First-principles data

Mo(cyclo[CCHCHCHCH]) at the Si-terminated Mo₅Si₃(110) surface / r²SCAN+rVV10//rev-vdW-DF2 (remark: the same calculation in rev-vdW-DF2 missed its lab check) / ΔEf (vs. Mo(s), CH₄(g), H₂(g)) 5.97 eV
near-interfacial V_O defect containing 2 added F atoms, a-HfO₂ on a-In₂O₃, 0.6 Å into the amorphous In2O3 from interface 1 / HISS (remark: one site in one model; a metastable level in HSE06; involves a charge at which the stack's own anions bond to each other; the same calculation in HSE06 missed its lab check) / Fermi level above the amorphous In₂O₃ VBM at which charge states +2 and +1 have equal formation energy 1.62 eV
GeAsSe (Pnna), interstitial Au / r²SCAN+rVV10 / closest gold–arsenic distance, charge state +1 2.47 Å / closest gold–selenium distance, charge state -1 2.42 Å
InSb (F-43m) with Te on 6.25% of the Sb sites (9.0×10²⁰ cm⁻³), periodic array of neutral dopants, at the undoped r2SCAN+rVV10 lattice, no spin-orbit coupling / TASK on r²SCAN geometries (remark: the same calculation in HSE06 missed its lab check) / computed electron-induced band gap change in the pristine host (jellium model, equal carrier density) -0.018 eV
gaseous AlH(SMe), name: hydrido(methanethiolato)aluminium / binary-encounter-Bethe (BEB) theory on G0W0 levels//ωB97X-D3(BJ) (remark: not checked against measurements) / total electron-impact ionization cross section at 10 eV 0.487 Å² / total electron-impact ionization cross section at 12 eV 1.45 Å² / total electron-impact ionization cross section at 15 eV 3.17 Å² / total electron-impact ionization cross section at 20 eV 6.01 Å² / total electron-impact ionization cross section at 30 eV 9.38 Å² / total electron-impact ionization cross section at 50 eV 11.3 Å²
Ge(100)-(2×1), with one OH and one H on each dimer, and every OH on the same side of the row, etch step (*Ge)2(*GeH)Ge(OH) + HBr(g) → (*Ge)2(*GeH)GeBr + H2O(g) (HBr replacing OH), at the Ge that starts bonded to O at 1.80, Ge at 2.44, Ge at 2.45 and Ge at 2.52 Å, whose 1.80 Å bond breaks, 1.28 nm² cell / HSE06-D3(BJ)//r²SCAN+rVV10 (remark: not checked against measurements; a proton is already shared or passed in the adsorbed state) / reactant adsorption energy (negative if bound) -0.99 eV
gas-phase dissociation SiCl2(NMe2)2 → SiCl(NMe2)2 + Cl / CCSD(T)//ωB97X-D3(BJ) (remark: not checked against measurements) / bond dissociation energy (BDE) at 0 K 4.93 eV
gas-phase dissociative ionization e⁻ + CrO2(NEtMe)2 → CrO2(NEtMe)⁺ (rearranged) + NEtMe + 2 e⁻ / B2GP-PLYP-D3(BJ)//ωB97X-D3(BJ) (remark: not checked against measurements; the double hybrid and the other functionals disagree; a ground state's spin is unsure) / thermodynamic threshold energy at 0 K 14.04 eV
BN (F-43m), recoiling N atom, bonded to 4 B, 184-atom cell at 0 K, kicked along [-0.08 -1 -0.75], 33° from pointing at a bonded neighbour, on a line that passes 0.4 Å from the N atom 2.5 Å ahead / r²SCAN molecular dynamics / peak kinetic energy of the most energetic secondary recoil for a primary recoil of 35.7 eV 5.7 eV
rutile GeO₂, tantalum hopping between interstitial positions, path: the lowest for long-range travel along one line, charge +3 / DFT-r2SCAN (remark: not checked against measurements) / migration energy ΔEm 2.90 eV
amorphous oxide of Ga and Zn in the atomic ratio 1:2, Zn atom (bonded to 4 O at 1.92 to 2.11 Å), defect-free, quenched sample 6 / DFT-r2SCAN (remark: such values missed their lab check; a learned potential made the glass) / ⁶⁷Zn quadrupolar coupling constant C_Q -19.3 MHz / quadrupolar asymmetry parameter ηQ 0.89
bare monoclinic ZrO2(-111), C atom (bonded to 2 H, C and Ga; C-C 1.53 Å, C-Ga 2.00 Å) of intact adsorbed GaEt3, coverage 0.75 per nm² / r²SCAN on r²SCAN+rVV10 geometries / C Bader charge (ground state) -0.27 e / Bader charge on core-ionised C, counting the hole's positive charge -1.11 e / Bader electrons gained by the adsorbate upon core-hole creation (overestimates the charge transfer) 0.14
elementary step CH₂CHCH₂O* + * → CH₂CHCH₂* + O* on Ni(111) / rev-vdW-DF2 / dTS(C-O), breaking bond 1.95 Å / modulus of the imaginary harmonic frequency of the transition structure on a rigid slab 407 cm-1 / Bader charge on the adsorbate in the transition state (net) -0.88 e / ΔE_ZPE‡ for the forward reaction -0.08 eV
Hf-site Al near the a-HfO₂/a-Al₂O₃ interface, 5.5 Å into the amorphous HfO2 from interface 2, at a site bonded to 6 O / HISS (remark: one site in one model; involves a charge at which the stack's own anions bond to each other; the same calculation in HSE06 missed its lab check) / Fermi level above the amorphous HfO₂ VBM at which charge states +1 and -1 have equal formation energy 1.60 eV
reaction Ir(hfac)(CO)2(g) + HCOOH(g) → Ir(s) + 2 CF3CHO(g) + 4 CO(g) + 1/2 H2(g), hfac: hexafluoroacetylacetonate / optB88-vdW//rev-vdW-DF2 (remark: this method missed its lab check, putting depositions too far uphill) / electronic energy change of the reaction, ΔE 4.36 eV / free energy of reaction, ΔGr, at 200 °C and a partial pressure of 1 bar for each gas 0.41 eV / free energy of reaction, ΔGr, at 300 °C and a partial pressure of 1 bar for each gas -0.31 eV / free energy of reaction, ΔGr, at 400 °C and a partial pressure of 1 bar for each gas -1.03 eV
(2×1)-reconstructed Si₀.₅Ge₀.₅(100) surface with each dimer atom terminated by one hydrogen atom, etch step (*Ge)(*Si)(*SiH)GeH + H2O(g) → (*Si)(*SiH)GeH(OH) + *GeH (H2O breaking the Ge-Ge back bond), at the Ge that starts bonded to H at 1.54, Si at 2.40, Si at 2.46 and Ge at 2.44 Å, whose 2.44 Å bond breaks, 1.22 nm² cell / rev-vdW-DF2//r²SCAN+rVV10 (remark: not checked against measurements; one random arrangement of the alloy) / reactant adsorption energy (negative if bound) -0.23 eV / relative energy of the product (separated reactants = 0) 0.85 eV
hexagonal La2O3 (P-3m1), Y on La's site next to a vacancy of O, charge -2, on the O site with 6 La at 2.73 Å, atom: O with 1 Y at 2.35 Å and 3 La at 2.36 to 2.50 Å, 2.3 Å from the defect / r²SCAN ΔSCF (remark: such values missed their lab check; less sure, as charge may have moved towards the hole) / O 1s core-level shift relative to the same site in the perfect crystal -0.38 eV / O 1s binding energy minus its site-averaged value in the defect-free lattice -0.25 eV / screening contribution to the O 1s binding-energy shift with respect to the corresponding site in the pristine crystal -0.14 eV
Ru2Si (Pnma), free-standing 0.61 nm diameter [010] nanowire, 9 atoms per repeat, as Ru6Si3 / PBEsol on rescaled r²SCAN geometries / max. site magnetic moment 1.01 μB / lowest signed atom-resolved magnetic moment (positive along the largest moment) -0.01 μB / net magnetic moment per 9-atom cell (sum of atomic moments) 2.78 μB
C at the coincidence interface of Cu(111) with Mo(110), one solute atom per 1.11 nm², matched at 10:8 surface cells, rotated by 5.3°, Mo strained by 0.3% and -1.7% / DFT-PBEsol (remark: the same calculation in r2SCAN missed its lab check; an idealized interface, with no sites tried inside the Mo; the conductor would break within itself first) / Rice-Wang ΔW_sep per solute, solute retained on the cleaved Mo surface (< 0 embrittling) -0.77 eV
HF-assisted oxidation by H₂O₂ in water of the Si-Ge bond in a SiH₃-GeH₃ cluster representing SiGe, 3 further explicit waters, etchant at 1 mol/L, its parts already together, multistep oxidation / ωB97M-V/SMD//B3LYP-D4 (remark: this method missed its lab check; in ωB97M-V/SMD it lies below a neighboring minimum, so is no barrier from that side) / free energy of activation from the separated reactants to the first transition state at 25 °C (Si–O bond formation with 4 hydrogen transfers) 102.7 kJ mol⁻¹
2H-AlN, sulfur–silicon defect pair (SN–SiAl), charge +1, spin 1/2, about Cs symmetry, nucleus: S with 3 Al at 2.23 to 2.27 Å and 1 Si at 2.30 Å, part of the defect, 2.3 Å from the atom with the most spin / DD-PBE0 on HSE06 geometries / CQ(³³S) -4.08 MHz / Voronoi spin population of the atom 0.006 electrons
amorphous 10:1:1 indium-gallium-zinc oxide, O atom (bonded to 2 In and 2 Zn; 2.93 Å from the defect) at an O vacancy (charge +2; the missing O was bonded to 2 In and 2 Zn; nearest metals Zn at 2.2 Å, In at 2.3 Å, In at 2.5 Å, Zn at 2.5 Å and In at 3.4 Å) / LAK on r²SCAN geometries (remark: such values missed their lab check; a learned potential made the glass) / electric quadrupole coupling constant C_Q of the O-17 nucleus -1.90 MHz
reaction of the F⁻ anion with YF₂(H₂O)–OY(OH)₂(H₂O) (model compound for Y₂O₃) that cleaves the Y–O linkage in water, 3 further explicit waters, etchant at 1 mol/L, a path on which the metal first binds the new group / PBE0-D3(BJ)/SMD//B3LYP-D4 (remark: this method missed its lab check; in ωB97M-V/SMD it lies below a neighboring minimum, so is no barrier from that side; includes the metal's uptake of water; the metal may hold too few waters; forms with a further bridge, which can be much lower, were left out) / Gibbs free energy of TS3 (Y-O bond cleavage) relative to the separated reactants at 25 °C -29.7 kJ mol⁻¹
HfZrO4 (Pc), Ag on Hf's site, polar orthorhombic phase, Hf and Zr in alternate (001) planes, charge -2, spin 1/2, about C1 symmetry, nucleus: Zr with 7 O at 2.05 to 2.24 Å, 3.44 Å from the atom with the most spin / DD-PBE0 on HSE06 geometries (remark: hardly checked against measurements for such a metal; the isotropic part lacks core polarization) / b(⁹¹Zr) (axial hf coupling, A∥ = a + 2b) -0.28 MHz
O vacancy with added N near the amorphous Al₂O₃/amorphous InGaZnO₄ interface, 6.6 Å into the amorphous InGaZnO4 from interface 2 / HISS (remark: one site in one model; a lower structure may be missing; includes a wider rearrangement of the stack; an unsure charge correction; its depth differs with its charge; not checked against measurements) / binding energy of N relative to a free N atom (positive if bound), charge state +2 before and after binding 1.47 eV
Ag(111) with adsorbed CH₄ and no other surface species or termination layer, coverage 0.87 per nm², intact / r²SCAN+rVV10 / Q_Bader(adsorbate), net -0.02 e / adsorbate-induced work function change -0.11 eV
(2×1) Si(001) with H termination everywhere else, band of the Si-H stretch of SiH3 bonded to Si (mixed with the Si-H stretch of SiH3 bonded to C; one mode per cell) at the reacting site after the step Si2H6(g) → SiH3* + SiH3* (at the two atoms of one dimer (bare Si and bare C)), 2.4 nm² cell / rev-vdW-DF2 (remark: the product may have lower forms) / average bond length for the stretching mode 1.497 Å
hydroxylated rutile-SnO₂(110) carrying 4.7 terminal OH nm⁻² and 4.7 bridging OH nm⁻², reaction O-GaCl2* + H2O → O-GaCl(OH)* + HCl (co-reactant's ligand exchange; following O-H* + GaCl3 → O-GaCl2* + HCl; the grafted Ga is bonded to one O and one OH of the surface), 1.29 nm² cell / RPBE//r²SCAN+rVV10 (remark: r2SCAN+rVV10 missed its lab check on barriers; sensitive to the slab's thickness) / Ea (relative to the adsorbed state) 0.96 eV / apparent barrier referenced to separated reactants 0.64 eV / activation energy of the reverse reaction starting from the adsorbed products 0.14 eV / maximum uphill energy along the full pathway through desorption, from any state to any later one 0.96 eV
F on the N site at the 180° domain boundary on the (213̄0) plane in wurtzite GaN, an IDB* with a kink every 2½ cells, whose step moves those kinks, charge +2, one defect per 87 Å² of wall / PBEsol on r²SCAN+rVV10 geometries (remark: not checked against measurements; uncorrected for its images' field, which can attract the wall) / Eb to the domain wall (positive if attractive) 0.339 eV / absolute difference in defect energy between the two domains 0.000 eV
Cu₂O (Pn3̄m, #224), chlorine–vacancy defect pair (ClO–VCu), charge 0, atom: O with 3 Cu at 1.81 Å, 1.7 Å from the defect / DFT-r2SCAN / net Bader charge on O in the ground state -1.05 e / O Bader charge variation ΔQ with respect to the perfect lattice 0.05 e
vapor-phase conversion of MoO₂Br₂ and In(CH₃)₃ into MoO₂(CH₃)Br and In(CH₃)₂Br by exchange of ligands / ωB97M-V//ωB97X-D3(BJ) (remark: not checked against measurements; DFT didn't confirm the whole path; part of the path wasn't followed, so the barrier may be higher) / enthalpy of the singlet transition state relative to the separated reactants at 298 K -12.3 kJ mol⁻¹
TaCl₅ + PH₃ → Ta(PH₂)Cl₄ + HCl (gas-phase protonolysis) / transition-state theory with Eckart tunneling on PBE0-D3(BJ)//ωB97X-D3(BJ) (remark: the same calculation in ωB97M-V missed its lab check on rates) / log₁₀ of the rate coefficient in cm³ molecule⁻¹ s⁻¹ at 100 °C in the high-pressure limit -24.4 / log₁₀ of the rate coefficient in cm³ molecule⁻¹ s⁻¹ at 200 °C in the high-pressure limit -22.1 / log₁₀ of the rate coefficient in cm³ molecule⁻¹ s⁻¹ at 300 °C in the high-pressure limit -20.5 / log₁₀ of the rate coefficient in cm³ molecule⁻¹ s⁻¹ at 400 °C in the high-pressure limit -19.3